Relaxed structures from a DFT study of randomly placed Co atoms on Si sites in CoSi2 (Fm-3m); 5.8 per 100 lattice sites, or 9% of the Si sites, begun with parallel moments

They can include metastable forms, forms that only their symmetry keeps from distorting, and reference structures, such as a clean host or a free molecule. Many lattices were held, and may come from another functional. Learned potentials proposed many of the starting structures, and made any amorphous part.

A periodic cell (81 Co and 126 Si atoms, net moment 9.3 μB), relaxed in PBEsol with the lattice free:
207
Lattice="5.3149 -7.9498 7.9659 -10.6112 -7.9409 -2.6591 7.9569 -7.948 -10.6091" pbc="T T T"
Si -1.337 -14.564 -11.95
Co 0.01 -15.884 -10.615
Co -2.659 -13.24 -10.617
Co 2.665 -13.223 -10.637
Co 5.297 -10.618 -10.635
Si -1.331 -17.205 -9.286
Si 1.325 -17.21 -9.289
Si -3.978 -14.551 -9.302
Si -1.327 -14.552 -9.308
Si 1.349 -14.557 -9.293
Si 3.972 -14.564 -9.285
Co -1.369 -11.906 -9.284
Si 1.309 -11.917 -9.282
Si 3.975 -11.916 -9.301
Si 3.983 -9.264 -9.28
Si 6.609 -9.28 -9.294
Co -0.005 -18.55 -7.974
Co -2.655 -15.88 -7.968
Co 2.656 -15.888 -7.958
Co -5.289 -13.213 -7.984
Co -0.022 -13.219 -7.983
Co 5.308 -13.236 -7.963
Co 2.647 -10.595 -7.967
Co 7.973 -10.613 -7.972
Co 5.307 -7.943 -7.955
Co -2.647 -10.56 -7.926
Si 1.311 -14.552 -6.65
Si -3.987 -11.91 -6.651
Si -1.326 -11.898 -6.654
Si 9.29 -11.935 -6.652
Si 1.326 -19.858 -6.629
Si 3.981 -19.863 -6.623
Si -1.326 -17.212 -6.635
Si 1.33 -17.218 -6.638
Si 3.985 -17.23 -6.643
Si -3.979 -14.562 -6.633
Si -1.323 -14.57 -6.633
Si 3.979 -14.559 -6.635
Si 6.648 -14.569 -6.64
Si -6.652 -11.897 -6.644
Si 1.345 -11.927 -6.626
Si 3.978 -11.916 -6.631
Si 6.62 -11.914 -6.616
Si -3.984 -9.273 -6.633
Co -1.348 -9.261 -6.621
Si 1.326 -9.27 -6.632
Si 3.986 -9.28 -6.627
Si 6.644 -9.282 -6.644
Si 3.973 -6.631 -6.627
Co 2.657 -18.546 -5.297
Co 0.005 -15.897 -5.306
Co 5.305 -15.878 -5.303
Co 7.983 -13.269 -5.328
Co -2.644 -13.222 -5.316
Co 2.647 -13.245 -5.301
Co -5.324 -10.578 -5.317
Co -0.014 -10.581 -5.329
Co 5.311 -10.594 -5.297
Co -2.66 -7.942 -5.308
Co 2.647 -7.943 -5.302
Si 1.331 -19.879 -3.962
Si 3.987 -19.879 -3.972
Si 6.666 -19.854 -3.99
Si -1.309 -17.233 -3.957
Si 1.33 -17.215 -3.977
Si 3.983 -17.214 -3.983
Si 6.609 -17.226 -3.969
Si 9.288 -17.239 -3.968
Si -3.969 -14.559 -3.984
Si -1.318 -14.57 -3.982
Si 1.33 -14.575 -3.973
Si 3.97 -14.562 -3.963
Si 6.63 -14.565 -3.961
Si 9.29 -14.581 -3.983
Si 11.956 -14.593 -3.966
Si -6.619 -11.919 -3.971
Si -3.984 -11.902 -3.997
Si -1.316 -11.923 -3.969
Si 1.319 -11.906 -3.984
Si 3.986 -11.924 -3.971
Si 6.646 -11.934 -3.987
Si 9.28 -11.921 -3.964
Si -9.282 -9.26 -3.978
Si -6.647 -9.284 -3.979
Si -3.978 -9.253 -3.972
Si -1.316 -9.269 -3.993
Si 1.343 -9.283 -3.968
Si 3.984 -9.263 -3.975
Si 6.64 -9.276 -3.978
Co -3.965 -6.572 -4.002
Si -1.35 -6.625 -3.969
Si 1.343 -6.607 -3.977
Si 4.005 -6.615 -3.991
Co 1.331 -3.977 -3.969
Co 7.962 -15.9 -2.657
Co 10.617 -13.254 -2.654
Co -5.308 -13.244 -2.66
Co -2.648 -10.589 -2.656
Co -5.277 -7.904 -2.691
Co 0.01 -7.94 -2.659
Co 2.654 -5.286 -2.652
Co 0.031 -18.564 -2.628
Co 5.295 -18.56 -2.631
Co -2.645 -15.889 -2.643
Co 2.655 -15.905 -2.626
Co 0.007 -13.249 -2.643
Co 5.315 -13.249 -2.639
Co -7.966 -10.606 -2.634
Co 2.657 -10.597 -2.639
Co 7.96 -10.594 -2.644
Co 5.311 -7.937 -2.645
Co -2.611 -5.311 -2.648
Si -6.603 -9.242 -1.355
Si -3.957 -6.592 -1.355
Co -3.98 -3.971 -1.39
Co 1.382 -19.852 -1.306
Si -1.333 -17.228 -1.304
Si 1.325 -17.239 -1.315
Si 3.983 -17.237 -1.304
Si 6.656 -17.204 -1.324
Si -3.956 -14.55 -1.311
Si -1.321 -14.57 -1.332
Si 1.319 -14.588 -1.297
Si 3.98 -14.559 -1.317
Si 6.621 -14.589 -1.302
Si 9.296 -14.581 -1.322
Si 11.953 -14.574 -1.326
Si -6.642 -11.921 -1.315
Si -3.983 -11.922 -1.341
Si -1.307 -11.905 -1.308
Si 1.328 -11.926 -1.331
Si 3.98 -11.93 -1.318
Si 6.637 -11.921 -1.317
Si 9.281 -11.919 -1.331
Si -9.278 -9.265 -1.324
Si -3.988 -9.26 -1.336
Si -1.322 -9.266 -1.345
Si 1.325 -9.28 -1.299
Si 3.992 -9.265 -1.325
Si 6.634 -9.273 -1.316
Si -6.642 -6.618 -1.332
Si -1.291 -6.604 -1.312
Si 1.337 -6.635 -1.322
Si 3.96 -6.634 -1.318
Si -1.345 -3.99 -1.328
Si 1.337 -3.972 -1.32
Co -0.012 -15.911 0.025
Co 5.28 -15.918 0.033
Co 7.968 -13.25 0.008
Co -2.629 -13.217 0.02
Co 2.639 -13.241 0.03
Co -5.296 -10.583 -0.01
Co 0.005 -10.586 0.007
Co 5.297 -10.603 0.02
Co 2.631 -7.965 0.035
Co -2.645 -7.946 -0.012
Co 0.025 -5.286 0.023
Co -0.001 -0.024 -0.006
Co -1.33 -17.224 1.33
Si -3.985 -14.577 1.328
Si -1.323 -14.562 1.326
Si 6.646 -14.575 1.319
Si -6.597 -11.916 1.327
Si -3.978 -11.915 1.324
Co -1.302 -11.915 1.335
Si 3.993 -11.942 1.335
Si 9.309 -11.927 1.318
Si -3.977 -9.259 1.336
Si -1.293 -9.271 1.336
Si 6.627 -9.271 1.313
Si -1.35 -6.624 1.322
Si 4.011 -6.629 1.326
Si -1.305 -3.97 1.338
Co 1.343 -3.988 1.34
Si 1.326 -14.565 1.354
Si 4.001 -14.563 1.352
Si 1.305 -11.891 1.367
Si 6.652 -11.916 1.351
Co 1.322 -9.287 1.361
Si 3.953 -9.286 1.351
Si 1.334 -6.623 1.353
Co -2.626 -15.908 2.643
Co -0.015 -13.255 2.641
Co -2.637 -10.605 2.631
Co -5.299 -13.253 2.658
Co 5.332 -13.242 2.683
Co 2.664 -10.609 2.676
Co 7.962 -10.602 2.661
Co 5.314 -7.96 2.662
Co -0.001 -7.937 2.655
Co 2.663 -5.307 2.659
Si -1.294 -11.901 3.946
Si 1.315 -9.29 3.944
Si -3.956 -14.581 3.972
Si -1.31 -14.563 3.989
Co 1.326 -11.95 4.008
Si 3.971 -11.922 3.981
Si -1.357 -9.26 3.99
Si 4.012 -9.281 4
Si 6.664 -9.295 3.984
Co 1.343 -6.631 3.968
Si 3.968 -6.624 3.979
Co -2.632 -13.227 5.299
Co -0.012 -10.562 5.299
Co 5.331 -10.625 5.306
Co 2.639 -7.953 5.278
Si 3.988 -9.276 6.61

A periodic cell (81 Co and 126 Si atoms, net moment 1.9 μB), relaxed in PBEsol with the lattice free:
207
Lattice="5.311 -7.9439 7.96 -10.6035 -7.9352 -2.657 7.9504 -7.9414 -10.6001" pbc="T T T"
Si -1.337 -14.554 -11.94
Co 0.009 -15.871 -10.605
Co -2.656 -13.229 -10.607
Co 2.662 -13.212 -10.628
Co 5.293 -10.61 -10.627
Si -1.33 -17.191 -9.278
Si 1.323 -17.196 -9.281
Si 3.969 -14.554 -9.277
Si -3.976 -14.54 -9.294
Si -1.326 -14.54 -9.3
Si 1.348 -14.545 -9.286
Co -1.367 -11.898 -9.276
Si 1.306 -11.908 -9.275
Si 3.971 -11.907 -9.295
Si 3.98 -9.256 -9.272
Si 6.602 -9.273 -9.286
Co -0.005 -18.536 -7.967
Co -2.653 -15.866 -7.961
Co 2.653 -15.876 -7.952
Co -5.288 -13.204 -7.976
Co -0.022 -13.208 -7.977
Co 5.304 -13.226 -7.957
Co 2.644 -10.586 -7.96
Co 7.966 -10.604 -7.965
Co -2.648 -10.552 -7.92
Co 5.301 -7.936 -7.948
Si 1.324 -19.842 -6.623
Si 3.977 -19.847 -6.617
Si -1.326 -17.199 -6.629
Si 1.328 -17.205 -6.632
Si 3.982 -17.217 -6.637
Si -3.976 -14.552 -6.627
Si -1.322 -14.559 -6.627
Si 6.643 -14.557 -6.634
Si 1.309 -14.54 -6.644
Si 3.976 -14.548 -6.629
Si -6.65 -11.887 -6.638
Si -3.985 -11.901 -6.644
Si -1.326 -11.887 -6.649
Si 1.343 -11.917 -6.62
Si 3.975 -11.906 -6.624
Si 6.614 -11.904 -6.61
Si 9.283 -11.927 -6.647
Si -3.983 -9.266 -6.627
Co -1.347 -9.254 -6.614
Si 1.324 -9.263 -6.626
Si 3.982 -9.272 -6.62
Si 6.638 -9.274 -6.638
Si 3.969 -6.626 -6.622
Co 2.654 -18.533 -5.292
Co 0.004 -15.885 -5.301
Co 5.299 -15.865 -5.297
Co 7.977 -13.259 -5.324
Co -2.643 -13.211 -5.312
Co 2.645 -13.235 -5.296
Co -5.322 -10.571 -5.312
Co -0.015 -10.573 -5.324
Co 5.306 -10.585 -5.293
Co -2.659 -7.936 -5.304
Co 2.644 -7.936 -5.297
Si 1.329 -19.865 -3.959
Si 3.983 -19.864 -3.966
Si 6.663 -19.837 -3.986
Si -1.309 -17.219 -3.954
Si 1.328 -17.201 -3.975
Si 3.979 -17.2 -3.979
Si 6.603 -17.213 -3.965
Si 9.279 -17.227 -3.965
Si -1.318 -14.558 -3.979
Si 1.329 -14.564 -3.97
Si 3.967 -14.551 -3.959
Si 6.624 -14.553 -3.958
Si 9.282 -14.569 -3.981
Si 11.945 -14.582 -3.961
Si -3.966 -14.548 -3.98
Si -6.615 -11.911 -3.967
Si -3.982 -11.893 -3.994
Si -1.315 -11.915 -3.964
Si 1.318 -11.897 -3.981
Si 3.984 -11.915 -3.967
Si 6.641 -11.926 -3.983
Si 9.272 -11.912 -3.961
Si -9.276 -9.253 -3.974
Si -6.643 -9.277 -3.976
Si -1.315 -9.262 -3.99
Si 1.341 -9.276 -3.964
Si 3.981 -9.257 -3.971
Si 6.635 -9.268 -3.974
Si -3.976 -9.247 -3.969
Co -3.962 -6.567 -4.001
Si -1.35 -6.619 -3.966
Si 1.342 -6.601 -3.973
Si 4.001 -6.609 -3.986
Co 1.331 -3.974 -3.965
Co 7.956 -15.887 -2.654
Co -5.304 -13.234 -2.657
Co 10.608 -13.243 -2.652
Co -2.646 -10.581 -2.653
Co -5.274 -7.899 -2.689
Co 0.01 -7.935 -2.658
Co 0.028 -18.549 -2.627
Co 5.29 -18.547 -2.627
Co -2.644 -15.876 -2.64
Co 2.652 -15.894 -2.623
Co 0.006 -13.239 -2.64
Co 5.31 -13.24 -2.636
Co -7.96 -10.597 -2.632
Co 2.655 -10.588 -2.635
Co 7.954 -10.586 -2.642
Co 5.307 -7.931 -2.642
Co -2.607 -5.305 -2.646
Co 2.652 -5.282 -2.648
Si -6.598 -9.234 -1.354
Si -3.953 -6.586 -1.354
Co -3.979 -3.966 -1.39
Co 1.382 -19.836 -1.304
Si -1.334 -17.215 -1.303
Si 1.323 -17.226 -1.312
Si 3.979 -17.225 -1.302
Si 6.649 -17.191 -1.322
Si -1.32 -14.558 -1.331
Si 1.317 -14.577 -1.296
Si 6.615 -14.577 -1.301
Si 9.289 -14.57 -1.319
Si 11.943 -14.563 -1.324
Si -3.953 -14.539 -1.309
Si 3.976 -14.547 -1.315
Si -6.637 -11.912 -1.313
Si -3.98 -11.912 -1.34
Si -1.306 -11.895 -1.307
Si 1.328 -11.917 -1.33
Si 3.977 -11.921 -1.317
Si 6.632 -11.912 -1.315
Si 9.274 -11.91 -1.33
Si -9.272 -9.259 -1.321
Si -3.984 -9.252 -1.336
Si -1.321 -9.259 -1.345
Si 1.323 -9.273 -1.299
Si 3.989 -9.259 -1.323
Si 6.629 -9.266 -1.314
Si -6.636 -6.614 -1.331
Si -1.291 -6.6 -1.311
Si 1.335 -6.63 -1.321
Si 3.957 -6.629 -1.316
Si -1.346 -3.987 -1.327
Si 1.336 -3.97 -1.318
Co -0.014 -15.899 0.025
Co 5.275 -15.906 0.034
Co -2.628 -13.207 0.021
Co 2.636 -13.23 0.031
Co 7.962 -13.241 0.009
Co -5.292 -10.575 -0.01
Co 0.005 -10.578 0.006
Co 5.293 -10.595 0.021
Co 2.629 -7.959 0.036
Co -2.644 -7.941 -0.012
Co 0.025 -5.282 0.023
Co 0 -0.025 -0.006
Co -1.329 -17.211 1.33
Si -3.982 -14.565 1.328
Si -1.323 -14.551 1.327
Si 6.641 -14.565 1.319
Si -6.592 -11.906 1.327
Si -3.976 -11.905 1.324
Co -1.301 -11.907 1.336
Si 3.99 -11.933 1.334
Si 9.302 -11.918 1.317
Si -3.974 -9.252 1.335
Si -1.293 -9.265 1.335
Si 6.621 -9.264 1.312
Si -1.35 -6.619 1.321
Si 4.008 -6.625 1.326
Si -1.304 -3.967 1.337
Co 1.341 -3.984 1.34
Si 1.324 -14.554 1.353
Si 3.998 -14.551 1.351
Si 1.303 -11.882 1.369
Si 6.647 -11.907 1.351
Co 1.321 -9.28 1.361
Si 3.951 -9.279 1.351
Si 1.332 -6.617 1.355
Co -2.625 -15.896 2.642
Co -0.012 -13.244 2.639
Co -2.635 -10.598 2.63
Co -5.296 -13.243 2.656
Co 5.328 -13.231 2.681
Co 2.666 -10.599 2.671
Co 7.955 -10.594 2.658
Co 5.31 -7.953 2.661
Co -0.001 -7.93 2.653
Co 2.663 -5.304 2.658
Si -1.29 -11.892 3.943
Si 1.313 -9.284 3.941
Si -3.954 -14.571 3.97
Si -1.309 -14.552 3.985
Co 1.32 -11.939 4.007
Si 3.967 -11.913 3.978
Si -1.356 -9.253 3.988
Si 4.009 -9.274 3.996
Si 6.66 -9.289 3.981
Co 1.341 -6.625 3.963
Si 3.965 -6.618 3.975
Co -2.629 -13.215 5.295
Co -0.009 -10.557 5.295
Co 5.327 -10.616 5.303
Co 2.637 -7.948 5.274
Si 3.986 -9.268 6.605

A periodic cell (81 Co and 126 Si atoms, net moment 3.2 μB), relaxed in PBEsol with the lattice free:
207
Lattice="5.3136 -7.9468 7.9623 -10.6092 -7.9389 -2.6583 7.9531 -7.9441 -10.602" pbc="T T T"
Si -1.338 -14.561 -11.943
Co 0.009 -15.877 -10.608
Co -2.659 -13.236 -10.611
Co 2.664 -13.217 -10.632
Co 5.293 -10.614 -10.631
Si -1.332 -17.197 -9.281
Si 1.322 -17.202 -9.283
Si 3.97 -14.56 -9.279
Si -3.98 -14.547 -9.295
Si -1.327 -14.548 -9.302
Si 1.348 -14.55 -9.289
Co -1.369 -11.901 -9.276
Si 1.309 -11.912 -9.277
Si 3.971 -11.911 -9.299
Si 3.98 -9.259 -9.274
Si 6.603 -9.277 -9.288
Co -0.006 -18.543 -7.969
Co -2.655 -15.873 -7.963
Co 2.654 -15.882 -7.954
Co -5.291 -13.209 -7.978
Co -0.024 -13.212 -7.98
Co 5.303 -13.231 -7.96
Co 2.645 -10.589 -7.961
Co 7.967 -10.608 -7.965
Co 5.302 -7.939 -7.95
Co -2.649 -10.555 -7.919
Si 3.977 -19.855 -6.617
Si 1.323 -19.85 -6.624
Si -1.329 -17.206 -6.632
Si 1.327 -17.214 -6.634
Si 3.982 -17.224 -6.637
Si -3.978 -14.557 -6.629
Si -1.324 -14.565 -6.628
Si 3.978 -14.554 -6.629
Si 6.643 -14.562 -6.636
Si 1.308 -14.545 -6.646
Si -6.655 -11.892 -6.639
Si -3.989 -11.906 -6.643
Si -1.327 -11.893 -6.649
Si 1.343 -11.921 -6.622
Si 3.975 -11.91 -6.625
Si 6.616 -11.909 -6.612
Si 9.288 -11.93 -6.65
Si -3.988 -9.269 -6.628
Co -1.351 -9.26 -6.614
Si 1.323 -9.267 -6.627
Si 3.982 -9.274 -6.621
Si 6.639 -9.277 -6.639
Si 3.97 -6.627 -6.623
Co 2.654 -18.54 -5.293
Co 0.003 -15.891 -5.303
Co 5.3 -15.871 -5.297
Co 7.981 -13.264 -5.327
Co -2.645 -13.217 -5.312
Co 2.645 -13.241 -5.298
Co -5.327 -10.577 -5.312
Co -0.015 -10.578 -5.323
Co 5.308 -10.589 -5.294
Co -2.663 -7.938 -5.306
Co 2.645 -7.939 -5.297
Si 1.329 -19.873 -3.962
Si 3.984 -19.871 -3.967
Si 6.666 -19.845 -3.987
Si -1.311 -17.226 -3.955
Si 1.328 -17.208 -3.976
Si 3.979 -17.207 -3.979
Si 6.605 -17.218 -3.965
Si 9.282 -17.235 -3.967
Si -3.969 -14.553 -3.981
Si -1.32 -14.563 -3.98
Si 1.328 -14.571 -3.971
Si 3.968 -14.556 -3.959
Si 6.626 -14.558 -3.959
Si 9.286 -14.575 -3.983
Si 11.95 -14.588 -3.962
Si -6.619 -11.917 -3.968
Si -3.986 -11.898 -3.996
Si -1.316 -11.92 -3.965
Si 1.318 -11.902 -3.982
Si 3.986 -11.92 -3.968
Si 6.643 -11.93 -3.984
Si 9.276 -11.916 -3.962
Si -9.282 -9.258 -3.975
Si -6.647 -9.281 -3.977
Si -3.979 -9.254 -3.971
Si -1.317 -9.265 -3.991
Si 1.342 -9.279 -3.965
Si 3.982 -9.26 -3.972
Si 6.637 -9.271 -3.974
Co -3.965 -6.57 -4.003
Si -1.349 -6.622 -3.969
Si 1.342 -6.604 -3.973
Si 4.003 -6.611 -3.987
Co 1.332 -3.976 -3.967
Co 7.959 -15.894 -2.654
Co -5.307 -13.24 -2.657
Co 10.612 -13.249 -2.653
Co -2.648 -10.586 -2.655
Co -5.277 -7.902 -2.691
Co 0.009 -7.938 -2.659
Co 0.028 -18.558 -2.626
Co 5.291 -18.555 -2.627
Co -2.647 -15.881 -2.641
Co 2.652 -15.9 -2.623
Co 0.006 -13.244 -2.641
Co 5.312 -13.246 -2.636
Co -7.964 -10.602 -2.633
Co 2.656 -10.592 -2.637
Co 7.957 -10.59 -2.642
Co 5.308 -7.933 -2.641
Co -2.607 -5.306 -2.647
Co 2.653 -5.285 -2.648
Si -6.601 -9.237 -1.355
Si -3.955 -6.587 -1.356
Co -3.982 -3.968 -1.387
Co 1.381 -19.843 -1.304
Si -1.337 -17.222 -1.303
Si 1.323 -17.232 -1.313
Si 3.98 -17.231 -1.303
Si 6.65 -17.198 -1.322
Si -1.321 -14.562 -1.33
Si 1.317 -14.583 -1.296
Si 3.977 -14.553 -1.315
Si 6.617 -14.583 -1.3
Si 9.292 -14.575 -1.319
Si 11.948 -14.569 -1.324
Si -3.955 -14.544 -1.309
Si -6.64 -11.917 -1.312
Si -3.982 -11.916 -1.339
Si -1.307 -11.899 -1.307
Si 1.329 -11.922 -1.33
Si 3.978 -11.926 -1.317
Si 6.635 -11.917 -1.315
Si 9.277 -11.916 -1.33
Si -9.277 -9.263 -1.321
Si -3.986 -9.255 -1.337
Si -1.323 -9.262 -1.345
Si 1.324 -9.276 -1.303
Si 3.99 -9.264 -1.322
Si 6.631 -9.27 -1.314
Si -6.639 -6.616 -1.332
Si -1.291 -6.603 -1.312
Si 1.335 -6.633 -1.321
Si 3.958 -6.631 -1.314
Si -1.347 -3.989 -1.328
Si 1.336 -3.972 -1.318
Co -0.016 -15.906 0.025
Co 5.276 -15.913 0.035
Co -2.631 -13.213 0.021
Co 2.636 -13.236 0.031
Co 7.964 -13.247 0.009
Co -5.295 -10.578 -0.01
Co 0.006 -10.581 0.009
Co 5.296 -10.6 0.021
Co 2.631 -7.962 0.036
Co -2.647 -7.943 -0.014
Co 0.024 -5.284 0.023
Co -0.001 -0.025 -0.005
Co -1.332 -17.218 1.33
Si -3.984 -14.57 1.33
Si -1.325 -14.557 1.327
Si 6.643 -14.57 1.32
Si -6.595 -11.911 1.328
Si -3.979 -11.909 1.325
Co -1.301 -11.913 1.339
Si 3.991 -11.938 1.333
Si 9.302 -11.924 1.317
Si -3.975 -9.256 1.334
Si -1.298 -9.267 1.334
Si 6.624 -9.268 1.312
Si -1.351 -6.622 1.321
Si 4.01 -6.629 1.328
Si -1.306 -3.969 1.337
Co 1.342 -3.985 1.341
Si 1.324 -14.561 1.351
Si 3.999 -14.556 1.352
Si 1.306 -11.888 1.369
Si 6.65 -11.912 1.351
Co 1.324 -9.283 1.36
Si 3.957 -9.282 1.351
Si 1.333 -6.617 1.358
Co -2.627 -15.903 2.643
Co -0.012 -13.245 2.639
Co -2.635 -10.603 2.631
Co -5.299 -13.248 2.658
Co 5.331 -13.235 2.681
Co 2.663 -10.603 2.67
Co 7.957 -10.599 2.659
Co 5.315 -7.956 2.662
Co -0.002 -7.933 2.654
Co 2.665 -5.307 2.66
Si -1.291 -11.898 3.947
Si 1.313 -9.285 3.943
Si -3.957 -14.578 3.973
Si -1.312 -14.557 3.985
Co 1.321 -11.941 4.007
Si 3.972 -11.918 3.979
Si -1.356 -9.257 3.989
Si 4.011 -9.277 3.997
Si 6.663 -9.293 3.983
Co 1.342 -6.628 3.965
Si 3.969 -6.62 3.976
Co -2.631 -13.221 5.297
Co -0.009 -10.562 5.296
Co 5.329 -10.62 5.304
Co 2.638 -7.952 5.275
Si 3.988 -9.272 6.607

A periodic cell (81 Co and 126 Si atoms, net moment 1 μB), relaxed in PBEsol with the lattice free:
207
Lattice="7.9452 7.9557 -5.3142 -10.5891 7.9547 -2.6518 -0.0069 7.9462 13.261" pbc="T T T"
Si -3.961 14.582 -6.627
Si -1.328 14.598 -6.629
Co 0.019 10.621 -5.32
Co -2.638 13.252 -5.314
Si 3.962 6.652 -3.987
Si -3.966 9.287 -3.982
Si -1.313 9.284 -4.002
Si 1.345 9.285 -3.97
Co 3.964 9.287 -3.977
Si 6.598 9.283 -3.988
Si -6.619 11.932 -3.976
Si -3.978 11.938 -3.983
Si -1.335 11.924 -3.977
Si 3.965 11.917 -3.984
Si 1.326 11.95 -3.999
Si -3.978 14.59 -3.996
Si -1.33 14.593 -3.981
Si 1.327 14.584 -3.975
Co 2.648 5.301 -2.663
Co -5.296 7.944 -2.666
Co 5.272 7.969 -2.668
Co -7.953 10.606 -2.661
Co -2.639 10.6 -2.658
Co 2.65 10.61 -2.659
Co 0 13.246 -2.662
Co -2.654 15.917 -2.655
Co 0.022 7.978 -2.64
Co -5.292 13.273 -2.638
Si -1.328 3.947 -1.335
Si -3.975 3.984 -1.334
Si 1.32 3.983 -1.328
Si -6.63 6.616 -1.343
Si -3.966 6.634 -1.326
Si -1.334 6.611 -1.343
Si 1.334 6.645 -1.337
Si 3.983 6.602 -1.33
Si -9.263 9.283 -1.33
Si -6.622 9.275 -1.325
Si -3.976 9.275 -1.328
Si -1.319 9.284 -1.33
Co 1.348 9.278 -1.338
Si 3.951 9.278 -1.342
Si 6.634 9.274 -1.337
Si -6.626 11.936 -1.344
Si -3.97 11.922 -1.325
Si -1.327 11.939 -1.319
Si 1.334 11.914 -1.345
Si 3.98 11.95 -1.332
Si -3.945 14.587 -1.334
Si -1.319 14.577 -1.327
Si 1.331 14.581 -1.337
Si -3.968 17.243 -1.299
Si -1.325 17.231 -1.346
Co -2.671 2.635 0.009
Co -5.32 5.282 -0.033
Co -0.003 5.307 -0.017
Co -7.937 7.945 0.001
Co -2.64 7.95 -0.007
Co 2.642 7.953 -0.015
Co -5.3 10.613 -0.005
Co 0.039 10.582 -0.017
Co 5.272 10.572 0.012
Co -7.924 13.277 0.018
Co -2.651 13.256 0.002
Co 2.649 13.252 -0.009
Co -5.292 15.912 -0.008
Co 0 15.913 -0.01
Co -2.623 18.59 0.025
Si -1.309 3.981 1.31
Si 1.333 3.989 1.336
Si -3.981 6.605 1.303
Si -1.32 6.639 1.329
Si 1.313 6.6 1.314
Si 3.957 6.661 1.332
Si -9.264 9.279 1.325
Si -6.616 9.287 1.326
Si -3.974 9.279 1.326
Si -1.327 9.277 1.316
Si 1.352 9.273 1.334
Co 3.952 9.262 1.33
Si -9.269 11.928 1.321
Si -6.605 11.944 1.322
Si -3.969 11.937 1.335
Si -1.313 11.91 1.306
Si 3.956 11.903 1.328
Si 6.627 11.931 1.298
Si 1.324 11.957 1.322
Co -6.624 14.605 1.344
Si -3.995 14.583 1.311
Si -1.325 14.586 1.318
Si 1.33 14.593 1.334
Si 3.969 14.569 1.309
Si -3.956 17.227 1.326
Si -1.311 17.238 1.328
Si 1.332 17.221 1.314
Co -1.319 19.887 1.36
Co -0.01 2.654 2.65
Co -2.642 5.288 2.642
Co 0.02 7.959 2.646
Co -0.007 13.246 2.647
Co 5.306 13.246 2.637
Co -2.647 15.909 2.649
Co 0.028 18.539 2.649
Co -5.288 7.95 2.65
Co -7.937 10.618 2.651
Co -2.635 10.601 2.653
Co 2.641 10.606 2.65
Co -5.302 13.269 2.65
Co 2.67 15.905 2.662
Co -2.66 21.229 2.658
Si 3.95 9.256 3.948
Co -1.315 19.883 3.943
Si -1.343 3.961 3.994
Si -3.97 6.624 3.97
Si -1.329 6.627 3.964
Si 1.346 6.653 3.97
Si -6.622 9.28 3.976
Si -3.972 9.288 3.979
Si -1.309 9.267 3.968
Co 1.342 9.271 3.967
Si -9.275 11.923 3.973
Si -3.98 11.934 3.969
Si -1.334 11.937 3.987
Si 1.328 11.907 3.964
Si 3.969 11.945 3.979
Si 6.629 11.946 3.981
Si -6.616 11.96 3.973
Co -6.655 14.576 3.981
Si -3.982 14.584 3.971
Si -1.329 14.577 3.978
Si 1.312 14.569 3.968
Si 3.975 14.58 3.968
Si 6.614 14.574 3.985
Si -6.611 17.206 3.973
Si -3.979 17.225 3.98
Si -1.308 17.244 3.965
Si 1.342 17.218 3.957
Si -3.977 19.893 3.966
Co 0.008 5.319 5.293
Co -2.643 7.951 5.313
Co 2.622 7.987 5.297
Co -5.309 10.623 5.31
Co 0.022 10.572 5.287
Co 5.284 10.595 5.284
Co -7.991 13.211 5.313
Co -2.658 13.257 5.313
Co 2.641 13.251 5.301
Co -5.294 15.904 5.298
Co 0 15.914 5.308
Co 5.269 15.929 5.283
Co -2.626 18.588 5.269
Co 2.648 18.554 5.291
Co -0.001 21.188 5.3
Si -1.309 6.624 6.634
Si 1.359 6.627 6.628
Si -3.988 9.277 6.635
Si -1.329 9.281 6.629
Si 1.323 9.269 6.639
Si -6.655 11.931 6.632
Si -3.966 11.933 6.629
Si -1.327 11.9 6.62
Si 1.321 11.936 6.63
Si 3.959 11.91 6.636
Si -9.263 14.563 6.64
Co -6.642 14.577 6.582
Si -4 14.583 6.638
Si -1.327 14.571 6.63
Si 1.332 14.59 6.637
Si 3.967 14.563 6.624
Si 6.59 14.592 6.599
Si -6.632 17.198 6.64
Si -3.969 17.245 6.601
Si -1.344 17.223 6.632
Si 1.315 17.25 6.619
Si 3.962 17.224 6.622
Si -3.981 19.866 6.642
Si -1.312 19.885 6.618
Co 1.322 19.865 6.598
Co -0.008 13.241 7.948
Co -5.342 13.261 7.94
Co -7.959 15.888 7.945
Co -2.659 15.901 7.95
Co 7.926 15.898 7.948
Co 0.007 7.941 7.962
Co -2.663 10.579 7.971
Co 2.642 10.577 7.963
Co 5.294 13.255 7.959
Co 2.65 15.921 7.962
Co -5.313 18.54 7.956
Si -4.002 11.925 9.249
Co -3.982 9.295 9.296
Si -1.325 9.262 9.277
Co 1.32 9.26 9.275
Si -6.641 11.919 9.306
Si -1.33 11.936 9.278
Si 1.325 11.904 9.275
Si 3.973 11.926 9.275
Si -9.274 14.55 9.319
Si -6.644 14.593 9.255
Si -3.967 14.563 9.282
Si -1.316 14.588 9.288
Si 1.308 14.558 9.267
Si -6.631 17.225 9.298
Co 0.006 10.577 10.584
Co -2.66 13.233 10.596
Si 1.321 9.249 11.915
Si -1.318 9.278 11.94
